Crystal	Method	Remark	Result
Nb-terminated 211 MAX-type Nb2AlC(0001)/K(110) interface	r²SCAN+rVV10	-	ideal work of separation (W_sep) 1.09 J/m²; work of adhesion (limited to the metal's work of cohesion) 0.26 J/m²; contact angle (CA) 0 degrees; separation between the metal and substrate slabs 3.23 Å
film of tetragonal FePd(100) on α-Li3N(10-10)	r²SCAN+rVV10	this method failed a lab check: work of separation	separation work 1.24 J/m²
Pnma Sr2Ge(010) on F-43m CdTe(111)B	r²SCAN+rVV10	-	separation work 1.27 J/m²; smallest cross-interface atomic separation 2.67 Å; interface dipole potential step ΔV -2.49 eV
film of tetragonal Ba3TiS5(001) on tetragonal SnF4(001)	r²SCAN+rVV10	-	separation work 1.30 J/m²; smallest cross-interface atomic separation 2.49 Å; interface dipole potential step ΔV -1.96 eV
film of low-pressure Mg3BN3(10-10) on rhombohedral MgAl2Se4(0001)	r²SCAN+rVV10	-	separation work 0.30 J/m²; smallest cross-interface atomic separation 2.88 Å; interface dipole potential step ΔV 0.01 eV
film of orthorhombic GeSe(001) on cubic LuNiSb(110)	r²SCAN+rVV10	-	separation work 0.96 J/m²; smallest cross-interface atomic separation 2.20 Å; interface dipole potential step ΔV 0.21 eV
Al(111) on ZnGa2O4(001) (spinel structure)	r²SCAN+rVV10	this method failed its lab check	ideal work of separation (W_sep) 1.20 J/m²; work of adhesion (limited to the metal's work of cohesion) 1.20 J/m²; contact angle (CA) 81 degrees
Al(111) on B-ended VB2(0001) (aluminium diboride structure)	r²SCAN+rVV10	-	ideal work of separation (W_sep) 2.81 J/m²; work of adhesion (limited to the metal's work of cohesion) 2.06 J/m²; contact angle (CA) 0 degrees; separation between the metal and substrate slabs 1.99 Å
film of rhombohedral Cs2O(0001) on cubic LaAlO3(110)	r²SCAN+rVV10	-	separation work 0.32 J/m²; smallest cross-interface atomic separation 3.30 Å; interface dipole potential step ΔV -1.10 eV
film of trigonal Co2AlSi2(0001) on full-Heusler Co2FeAl(111)	r²SCAN+rVV10	-	separation work 6.27 J/m²; smallest cross-interface atomic separation 2.33 Å; work function difference (Co2AlSi2 minus Co2FeAl) 1.15 eV
Pnma YCrO3(100) on I-42d CuAlS2(110)	r²SCAN+rVV10	-	separation work 1.57 J/m²; smallest cross-interface atomic separation 1.78 Å; interface dipole potential step ΔV -1.21 eV
Pm-3n Nb3Au(100) on C2221 Y3TaO7(010)	r²SCAN+rVV10	this method failed a lab check: work of separation	separation work 1.64 J/m²
film of β-TeO3(11-20) on tetragonal BaO2(110)	r²SCAN+rVV10	-	separation work 0.95 J/m²; smallest cross-interface atomic separation 2.43 Å; interface dipole potential step ΔV 4.72 eV
film of zinc-blende BN(110) on monoclinic InTaO4(110)	r²SCAN+rVV10	-	separation work 1.99 J/m²; smallest cross-interface atomic separation 1.50 Å; interface dipole potential step ΔV 0.98 eV
B-type pentoxide-type Nb2O5(110)/Pb(111) interface	r²SCAN+rVV10	this method failed a lab check: a work of adhesion's change between two substrates	ideal work of separation (W_sep) 0.53 J/m²; work of adhesion (limited to the metal's work of cohesion) 0.53 J/m²; contact angle (CA) 82 degrees
film of cubic Cu3NbS4(100) on orthorhombic perovskite BaTiO3(100)	r²SCAN+rVV10	-	separation work 0.87 J/m²; smallest cross-interface atomic separation 1.98 Å; interface dipole potential step ΔV 1.21 eV